Calculated properties

With transition-state theory on optB88-vdW//r2SCAN+rVV10 (no better than guessing on published processes), we obtain for the initial uptake of tricarbonyl(trimethylenemethane)ruthenium after the inhibitor butanal (100 Pa; a layer with a one-molecule gap in each cell wherever it stays) on bare C54-TiSi2(001) versus amorphous SiO2 with 4.1 OH per nm² (precursor at 10 Pa) (remark: r2SCAN+rVV10 missed its lab check on sticking probabilities; first steps on ideal surfaces, not a film's selectivity; one patch of a glass that a learned potential made; the limits are for a further step that takes 1 s or no time; the reference surface relaxed to a lower form; the slab has a lower form; this approach missed its lab check on selectivity; uptake on TiSi2(001) may be too low) a lower limit of the base-10 logarithm of the rate of uptake on TiSi2(001) relative to that on SiO2 at 250 °C of -10.1 and an upper limit of lg(R_TiSi2(001)/R_SiO2) at T = 250 °C of -7.8.